According to r²SCAN, Sb substituting for Si at the coincidence interface of C54 TiSi2(001) with Ti-terminated TiN(111) (one solute atom per 1.38 nm², matched at 7:19 surface cells, rotated by 4.2°, TiN strained by -3.1% and -3.6%, with a the shortest axis and c the longest) (remark: not checked against measurements; an idealized interface, with no sites tried inside the TiN; may not be fully relaxed; the host has moments that may be an artifact; the interface was relaxed in a higher electronic state; the conductor would break within itself first) has a FS segregation energy on the TiN side of the fracture with respect to substitutional solute in bulk TiSi2 (negative favors segregation) of -2.61 eV.